Au2ZnSnSTe3 (Cm)
functional: r2SCAN+SOC
remark: doubtful: it includes the strain energy of another functional's geometry
formation energy: -0.19 eV/atom

Au2Ag4Y4CaSr (Imm2, #44)
functional: MS-B86bl
formation energy: -0.53 eV/atom